Simulation summary

Calculations on an O atom (bonded to 1 In and 3 Zn; 3.12 Å from the defect) at an O vacancy holding two H (charge 0; as two H on metals; the missing O was bonded to 4 Zn; nearest metals Zn at 1.9 Å, Zn at 1.9 Å, Zn at 1.9 Å, Zn at 2.2 Å and Ga at 3.5 Å) in amorphous In-Ga-Zn-O (In:Ga:Zn = 5:1:6) with r2SCAN (remark: such values missed their lab check; a learned potential made the glass) yield a quadrupole coupling C_Q of ¹⁷O of -1.31 MHz and a field-gradient asymmetry η of 0.79.

Calculations on an O atom (bonded to 1 In, 1 Ga and 1 Zn at 1.87 to 2.07 Å) in amorphous In-Ga-Zn-O (In:Ga:Zn = 5:1:3) (pristine structure from quench run 5) with r2SCAN with semicore states (remark: such values missed their lab check; a learned potential made the glass) yield a quadrupole coupling C_Q of ¹⁷O of 5.18 MHz.

Calculations on an O atom (bonded to 3 In and 1 Ga at 1.90 to 2.39 Å) in indium gallium oxide (amorphous, 3 In per 1 Ga) (pristine structure from quench run 8) with r2SCAN with semicore states (remark: such values missed their lab check; a learned potential made the glass) yield a quadrupole coupling C_Q of ¹⁷O of 2.43 MHz.

With r2SCAN with semicore states, we obtain for an O atom (bonded to 2 In and 1 Zn at 1.96 to 2.08 Å) in amorphous In-Ga-Zn-O (In:Ga:Zn = 2:3:1) (pristine structure from quench run 7) (remark: such values missed their lab check; a learned potential made the glass) a quadrupole coupling C_Q of ¹⁷O of 4.79 MHz.

Calculations on an O atom (bonded to 1 In and 3 Zn at 1.95 to 2.12 Å) in melt-quenched amorphous InGaZnO₄ (quench rate 3 K/ps) (pristine structure from quench run 6) with r2SCAN with semicore states (remark: such values missed their lab check; a learned potential made the glass) yield a quadrupole coupling C_Q of ¹⁷O of 1.73 MHz.

Calculations on an O atom (bonded to 3 Ga at 1.83 to 1.96 Å) in gallium zinc oxide (amorphous, 2 Ga per 1 Zn) (pristine structure from quench run 6) with r2SCAN with semicore states (remark: such values missed their lab check; a learned potential made the glass) yield a quadrupole coupling C_Q of ¹⁷O of 5.53 MHz.

With r2SCAN with semicore states, we obtain for an O atom (bonded to 2 Ga and 1 Zn at 1.80 to 1.94 Å) in amorphous In-Ga-Zn-O (In:Ga:Zn = 1:2:1) (pristine structure from quench run 5) (remark: such values missed their lab check; a learned potential made the glass) a quadrupole coupling C_Q of ¹⁷O of 4.96 MHz.

Calculations on an O atom (bonded to 3 In; 2.41 Å from the defect) at interstitial H (charge +1; as a hydroxyl; nearest metals In at 2.6 Å, In at 2.6 Å, In at 2.9 Å, In at 3.4 Å and In at 3.5 Å) in indium zinc oxide (amorphous, 2 In per 1 Zn) with LAK on r2SCAN geometries (remark: such values missed their lab check; a learned potential made the glass; the sign means little, as η is near 1) yield a quadrupole coupling C_Q of ¹⁷O of 4.12 MHz.